| Formula | System | Functional | Remark | d_min(Zr–O) [angstrom] | Longest Zr–O bond [angstrom] | d(Zr–N_ads) [angstrom] |
|---|---|---|---|---|---|---|
| hydroxylated monoclinic ZrO2(-111) surface (4.5 bridging OH/nm²) | surface Zr atom (bonded to 6 O, and to N of the adsorbate; 1.5 Å below the adsorbate-free surface's top heavy atom; one of 2 alike) beside the adsorbed product of the step O-Zr(NMe2)3* + O3 → O-Zr(NMe2)2(NMeCH2-OOOH)* (earlier: Zr(NMe2)4 binds at O-H and loses NMe2 as HNMe2), adsorbate coverage of 0.75 per nm² | r²SCAN+rVV10 | the product may have lower forms | 2.07 | 2.30 | 2.46 |